When the aqueous conversion of [TiO(C2H4NO2)2(OH)]⁻ (distorted octahedral, singlet, ligand bound by 2 amine N and 2 carboxyl O) to [Ti(C2H4NO2)2(OH)3]⁻ (octahedral, singlet, ligand bound by 2 amine N and 1 carboxyl O) (balanced by liquid water; ligand, in any protonation state: glycinate) is calculated with ωB97M-V/SMD//B3LYP-D4 with no outer waters (remark: not checked against measurements), the standard Gibbs free energy change at 25 °C is 25.0 kJ/mol.